{"formula": "YMnS3", "sg": "Pnma", "xc": "r2SCAN", "E_f [eV/atom]": -1.58}
{"formula": "alpha-tetraphosphorus trisulfide diiodide", "xc": "r2SCAN+rVV10", "E_f [eV/atom]": -0.15}
{"formula": "Ba5Ru3O12", "sg": "Pnma", "xc": "r2SCAN", "E_f [eV/atom]": -2.23}
{"formula": "CaNb3Se6", "sg": "P63/mcm", "xc": "r2SCAN", "E_f [eV/atom]": -1.31}
{"formula": "Ca2Pd3PtGe4", "sg": "P-4m2", "xc": "r2SCAN", "E_f [eV/atom]": -0.73}
{"formula": "Mg8PtAg2", "sg": "C2/m", "xc": "r2SCAN", "E_f [eV/atom]": -0.28}
{"formula": "KLiNp2Se4", "sg": "Cmcm", "xc": "r2SCAN+rVV10", "E_f [eV/atom]": -1.75}
{"formula": "YMgNiCu", "sg": "F-43m", "xc": "r2SCAN", "E_f [eV/atom]": -0.17}
{"formula": "KIn(CO3)2", "sg": "R-3", "xc": "r2SCAN", "E_f [eV/atom]": -1.74}
{"formula": "Ra3Cm2MoO9", "sg": "P-3m1", "xc": "r2SCAN", "E_f [eV/atom]": -2.98}
{"formula": "La6AgTe8", "sg": "R-3", "xc": "r2SCAN+rVV10", "E_f [eV/atom]": -1.63}
{"formula": "EuCuW2O8", "sg": "P-1", "xc": "r2SCAN+U", "E_f [eV/atom]": -2.29}
{"formula": "(NH4)2TiF6", "sg": "P-3m1", "xc": "r2SCAN+rVV10", "E_f [eV/atom]": -1.83}
{"formula": "BaLa4Co5O15", "sg": "P-1", "xc": "r2SCAN+U", "E_f [eV/atom]": -2.41}
{"formula": "Ba2PaP3", "sg": "C2/m", "xc": "r2SCAN+rVV10", "E_f [eV/atom]": -1.37}
{"formula": "FrGa3I8", "sg": "C2/m", "xc": "r2SCAN+rVV10", "E_f [eV/atom]": -0.70}